First-principles data

At the rev-vdW-DF2//r2SCAN+rVV10 level, HexSH adsorbed on amorphous HfO2 with 6.7 OH per nm² (coverage 0.84 per nm², intact) (remark: not checked against measurements; one small patch, and a learned potential made the glass) shows an adsorption energy (negative if bound) of -1.08 eV.
At the r2SCAN+rVV10//rev-vdW-DF2 level, N2 on F-precovered Ru(0001) (11.8 F/nm²) (1.02 nm² cell) (remark: the same calculation in rev-vdW-DF2 missed its lab check on clean surfaces) shows an adsorption energy (negative if bound) of -0.36 eV and a change in adsorption energy from the clean surface (positive if weaker) of 0.48 eV.